Calculations on a slab model of the orthorhombic Pca21 HfO2 (001) surface (free-standing, 6 cation layers) (polar axis: c, cell area: 26 Å², H2O uptake: 1 per face per cell, face labels: as-cut polarization) with r²SCAN+rVV10 (remark: not checked against measurements; the film left that phase as it relaxed, and what it became depends on the search) yield an excess stress per surface in the direction of the 5.01 Å cell edge (positive values tensile) of -8.46 N/m, an excess stress per surface transverse to the 5.01 Å cell edge (positive values tensile) of -4.46 N/m and an abs. excess shear stress (per face, along the 5.01 Å cell axis) of 0.25 N/m.